First-principles data

amorphous SiO2 with 4.1 OH groups/nm², surface O atom (bonded to H and Si, and to Nb of the adsorbate; donating an H bond to O; 0.1 Å below the adsorbate-free surface's top heavy atom) beside intact adsorbed NbCl5, coverage 0.69 per nm²; HSE06 ΔSCF on r2SCAN+rVV10 geometries (remark: its lab check passed, but had no case like this; one small patch, and a learned potential made the glass; the surface is metastable, as it has a lower form); O 1s core-electron binding energy (CEBE) from the adsorbate-free substrate's vacuum level on a scale anchored to one measured line 538.60 eV; O 1s core-level shift with respect to the substrate line 0.43 eV